Computed values

With r2SCAN on r2SCAN+rVV10 geometries, we obtain for a Hf atom (in Cl3Hf; bonded to 3 Cl, and to 2 O of the surface) of the adsorbed product of the step O-H* + HfCl4 → O-HfCl3* + HCl on amorphous SiO$_{2}$ with a surface OH density of 4.1 nm⁻² (coverage = 0.69/nm2) (remark: one small patch, and a learned potential made the glass; the surface is metastable, as it has a lower form; the product may have lower forms) a ground-state partial charge on Hf from Bader analysis of 2.47 e, a final-state partial charge on Hf from Bader analysis, including the charge of the core hole of 2.52 e and a Bader electrons gained by the adsorbate upon core-hole creation (overestimates the charge transfer) of 0.30.
With HSE06, we obtain for ZrO$_{2}$ in the polar orthorhombic Pca2_1 structure with La replacing 12.5% and Ge replacing 6.25% of the cations, charge-balanced by vacancies on 3.12% of the O sites (unstressed, disorder represented by a single Zr$_{26}$La$_{4}$Ge$_{2}$O$_{62}$ quasirandom cell) (remark: not checked against measurements; the polar phase is strongly distorted; a more distorted form of the stress-free polar phase is lower) an a of 5.340 Å, a lattice parameter b of 5.138 Å and a c-axis length of 5.161 Å.
Calculations on Ru at the Σ3 (112)[1-10] symmetric tilt grain boundary (coherent twin) in bcc Mo (1.37 solute atoms per nm²) with r2SCAN (remark: this method missed its lab check) yield an energy change on moving the solute from its most stable bulk Mo site to the most stable segregation site (negative if bound) of -0.43 eV.
Calculations on an isolated slab with 6 metal-atom layers built from bulk ferroelectric Pca21 HfO$_{2}$ in the (001) orientation (polar axis c, 1×2 cell, with 2 × (OH⁻ added on the positive face and H⁺ added on the negative face), doped with 1 La for Hf and 1 F for O per 52 Å² cell, dopants in the outermost cation layer at the polarization's positive face) with r2SCAN on r2SCAN+rVV10 geometries (remark: not checked against measurements) yield a solution energy (taking up hexagonal La2O3 and HF and giving off monoclinic HfO2 and H2O) of -2.436 eV per La.
With r2SCAN ΔSCF on r2SCAN+rVV10 geometries, we obtain for a surface Al atom (bonded to 4 O, and to C of the adsorbate; 1.4 Å below the adsorbate-free surface's top heavy atom) beside reacted C2H2 (turned into C2H3O (with OH from the slab, on Al)) on amorphous Al$_{2}$O$_{3}$ with a surface OH density of 7.2 nm⁻² (coverage = 0.90/nm2) (remark: one small patch, and a learned potential made the glass; the surface is metastable, as it has a lower form; other products may be lower) an Al 2p3/2 chemical shift referenced to the substrate's own Al 2p3/2 line of -0.10 eV, an initial-state contribution to the substrate-referenced aluminum 2p3/2 binding-energy shift of -0.23 eV and a final-state term of ΔE$_{B}$(Al 2p3/2) relative to the substrate peak of 0.13 eV.
With PBEsol, we obtain for B1 MgO with 2 substitutional Be on the Mg sublattice per 16-formula-unit supercell (one quasi-random cell, (111) film clamped to the lattice of VN, space group P1, pseudocubic axes a ≤ b ≤ c) (remark: not checked against measurements) a lattice constant a of 4.122 Å, a b of 4.122 Å, a cell length c of 4.123 Å, a V/f.u. of 17.50 Å3 and a largest deviation of α, β or γ from 90° of 1.3 deg.
Calculations on the gas-phase reaction MoHCl4 → MoCl3 + HCl with transition-state theory on CCSD(T)//PBE0-D3(BJ) (remark: not checked against measurements; the program warned about an electronic state; the products need a change of spin) yield a lg(k∞/s⁻¹) at T = 200 °C of 1.8, a lg(k∞/s⁻¹) at T = 300 °C of 4.0 and a lg(k∞/s⁻¹) at T = 400 °C of 5.5.
With one-shot HSE06 on r2SCAN+rVV10 orbitals and geometries, we obtain for a free-standing (101) film of 8 cation layers cut from polar orthorhombic (Pca21) Hf0.5Zr0.5O2 (polar axis c, Hf and Zr in alternate planes, with 3 × (O replaced by 2 F) on each face per 37 Å² cell) (remark: not checked against measurements; the k-mesh can miss a band edge) a bulk-based EA of the positively polarized surface of 3.93 eV and a bulk-based EA of the negatively polarized surface of 4.88 eV.
Calculations on gaseous FeOF (name: fluorooxoiron) with r2SCAN-D4//ωB97X-D3(BJ) (remark: not checked against measurements; a ground state's spin is unsure) yield a first vertical ionization energy of 11.03 eV, a vertical EA of 2.21 eV and an AEA of 2.23 eV.
With ωB97M-V//ωB97X-D3(BJ), we obtain for the gas-phase dissociative ionization e⁻ + Nb(OMe)2 → Nb(OMe)⁺ + OCH3 + 2 e⁻ (remark: not checked against measurements) a 0 K thermochemical threshold energy of 11.19 eV.
Calculations on an isolated pair of neutral Ne and Bi atoms (lowest electronic state found, spin-unrestricted) with scalar-relativistic r2SCAN yield an expectation value of S² at a separation of 0.6 Å of 0.76, an expectation value of S² at a separation of 0.7 Å of 0.76, an expectation value of S² at a separation of 0.8 Å of 0.75, an expectation value of S² at a separation of 0.9 Å of 0.75, an expectation value of S² at a separation of 1 Å of 0.76 and an expectation value of S² at a separation of 1.1 Å of 0.76.
Calculations on the etch step (*N)2(*NH)Si(NH2) + HF(g) → (*N)2SiF(NH2)···*NH2 (HF adding across the Si-N back bond (to *NH)) on β-Si3N4(0001) with 6.0 NH2 and 6.0 NH per nm² (1.50 nm² cell) with r2SCAN+rVV10 (remark: this method missed its lab check on barriers; a higher saddle may lie on the way; the saddle covers only part of the step) yield an E$_{a}$ from the adsorbed state of 1.31 eV, a saddle-point energy relative to the separated reactants of 0.52 eV and a reverse activation barrier, E$_{a}$,rev of 0.32 eV.
With r2SCAN, we obtain for amorphous InGaZnO$_{4}$ with an O vacancy, quenched at a rate of 3 K/ps (simulation cell of 168 atoms, sample ID 6) (remark: a learned potential made the glass; not checked against measurements) an arithmetic mean of the locally relaxed energies at all O sites, relative to the lowest-energy form found, at charge +2 of 1.63 eV and a σ(E) across all O sites, charge state +2, local relaxation only of 0.62 eV.
With HSE06, we obtain for a Si dangling bond (backed by three O) with P in place of the Si near the interface of SiO2 on Si(001) (depth in a-SiO$_{2}$ = 3.1 Å, relative to interface 1) (remark: one site in one model; shallow levels aren't counted) a most stable charge state over the full Si bandgap of 0.00 e.
With PBEsol, we obtain for B2 AlPd (remark: not checked against measurements) a (ħω_p)² of 65.9 eV².
Calculations on the reaction Rh(C2H4)2Cp(g) + 1/4 CH3OH(g) → Rh(s) + 2 C2H4(g) + 5/2 C2H2(g) + 1/4 CO(g) + 1/2 H2(g) with optB88-vdW//rev-vdW-DF2 (remark: this method missed its lab check, putting depositions too far uphill) yield an electronic energy of reaction of 5.72 eV, a Gibbs free energy of reaction at 200 °C and 1 bar partial pressure of each gas of 2.26 eV, a Gibbs free energy of reaction at 300 °C and 1 bar partial pressure of each gas of 1.63 eV and a Gibbs free energy of reaction at 400 °C and 1 bar partial pressure of each gas of 1.00 eV.
With r2SCAN (VASP), we obtain for Tl_In at the ISF on the (111) plane in cubic InP [#216] (charge state 0) a V$_{rel}$ (far from the fault) of 2.1 Å3.
With RPBE//rev-vdW-DF2, we obtain for HN(CH$_{3}$)$_{2}$ adsorbed on the Si-terminated (112) surface of tetragonal WSi$_{2}$ (remark: the same calculation in rev-vdW-DF2 missed its lab check) a ΔE$_{ads}$ (negative for stable adsorption) of -0.70 eV and a formation energy referenced to gas-phase CH$_{4}$, NH$_{3}$ and H$_{2}$ of 1.49 eV.
With HSE06 on r2SCAN geometries, we obtain for an O atom (bonded to 3 In and 1 Ga; 3.14 Å from the defect) at interstitial H (charge -1; as H on metal; nearest metals In at 1.8 Å, In at 2.1 Å, Ga at 3.3 Å, Zn at 3.4 Å and In at 3.6 Å) in amorphous mixed oxide of indium, gallium and zinc in the atomic proportions 2:2:1 (remark: such values missed their lab check; a learned potential made the glass; usually not the lowest form at this charge) a nuclear quadrupole coupling constant C_Q of ¹⁷O of 1.89 MHz.
With rev-vdW-DF2, we obtain for the CH$_{3}$C(C)C(CH)CH$_{3}$* + O* → CH$_{3}$C(C)C(C)CH$_{3}$* + OH* step on the (0001) surface of Ru a carbon-hydrogen distance in the activated complex (bond being broken) of 1.49 Å, a TS H···O distance (bond formation) of 1.29 Å, an absolute value of the transition-state imaginary frequency, frozen slab of 1618 1/cm, a q$_{ads}$(TS), net Bader charge of -1.52 e and a ΔZPE‡ (forward) of -0.13 eV.
Calculations on interstitial fluorine neighboring a germanium-for-zirconium substitution in m-ZrO$_{2}$ (charge -3, atom: F with 3 Zr at 2.20 to 2.65 Å and 6 O at 2.32 to 2.75 Å, part of the defect) with r2SCAN yield a ground-state q$_{Bader}$(F) of -0.81 e.
Calculations on a magnesium-for-indium substitution in bixbyite In$_{2}$O$_{3}$ (charge +1, spin 1, on the In site with 6 O at a mean 2.19 Å, about C1 symmetry, nucleus: In with 5 O at 2.08 to 2.20 Å, 2.53 Å from the atom with the most spin) with r2SCAN on HSE06 geometries (remark: a lower, rearranged state exists; the isotropic part lacks core polarization) yield an isotropic part of the ¹¹⁵In hyperfine interaction of -125 MHz and an axial component of the ¹¹⁵In hyperfine tensor, (A∥ − a$_{iso}$)/2 of 1.06 MHz.
With CCSD(T)//ωB97X-D3(BJ), we obtain for gaseous ZnH(OMe) (name: hydrido(methoxo)zinc) (remark: not checked against measurements) a first vertical ionization energy of 9.86 eV and an adiabatic ionization potential of 9.50 eV.
With optB88-vdW//rev-vdW-DF2, we obtain for the reaction Si2H6* → SiH3SiH2* + H* on Si-terminated CoSi2(111) precovered with 5.4 SiCl per nm² (slab area 1.12 × 10⁻¹⁴ cm² per cell) (remark: not checked against measurements) an energy of reaction with all species adsorbed separately of -0.41 eV.